When Cu2AgC3N3S3 (Cm) is calculated with hybrid DFT (HSE06), the average Cu nearest-neighbor distance is 1.932 angstrom and the average Ag nearest-neighbor distance is 2.212 angstrom.